{"formula": "hydroxylated α-Al2O3(0001), with 15.3 bridging OH per nm²", "case": "Al atom (in CH3AlClO3; bonded to C and Cl, and to 3 O of the surface) of the adsorbed product of the step O-AlMeCl* + O3 → O-AlCl(CH2-OOOH)* (earlier: AlMe2Cl monomer binds at O-H and loses Me as CH4), coverage 0.73 per nm²", "xc": "HSE06 ΔSCF on r2SCAN+rVV10 geometries", "remark": "its lab check passed, but had no case like this; the product may have lower forms", "aluminum 2p3/2 core-electron binding energy shift (ΔCEBE) from the same level in the substrate [eV]": 0.56}
{"formula": "F/AlN(0001) at θ = 0.75 F per surface Al", "case": "surface Al atom (bonded to F and 3 N; 1.7 Å below the adsorbate-free surface's top heavy atom; one of 2 alike) beside reacted InMe3 (split into C2H6In (on Al and F) and CH3 (on Al)), adsorbed at a surface density of 1.00 × 10¹⁴ per cm²", "xc": "r2SCAN ΔSCF on r2SCAN+rVV10 geometries", "remark": "its lab check passed, but had no case like this; the slab has an unscreened polarization field; the slab's own field lowers the top's lines by roughly 0.55 eV against the substrate's; other products may be lower", "aluminum 2p3/2 core-electron binding energy shift (ΔCEBE) from the same level in the substrate [eV]": -0.51, "initial-state Al 2p3/2 chemical shift referenced to the substrate signal [eV]": -0.94}